First-principles data

Formula & Symmetry & Case & Theory & Remark & Result \\
\hline
C$_{5}$H$_{5}$NO$_{3}$ & P$\bar{1}$, triclinic & - & LDA & doubtful & hole conductivity effective mass (directional harmonic mean) 5.023 m_e \\
CoRuNi$_{4}$Zn$_{2}$C$_{2}$ & I4/mmm, tetragonal & - & r2SCAN & - & C$_{33}$ 485.2 GPa; C$_{44}$ 86.94 GPa; ν$_{VRH}$ 0.313; speed of sound (longitudinal, polycrystalline) 6.476 km s⁻¹; polycrystalline shear wave velocity 3.377 km s⁻¹; Θ$_{D}$ (elastic) 509.9 K \\
Ba$_{2}$SrIn$_{2}$As$_{4}$ & C2/m, monoclinic & +2.4% (001) biaxial strain & TPSS & doubtful: the gap is so narrow that the bands may be crossed or inverted & calculated lowest direct bandgap 0.164 eV \\
Nb$_{3}$Ru$_{2}$Mo$_{3}$ & Immm, orthorhombic & - & PBEsol & - & volume per atom 15.6 Å^3/atom \\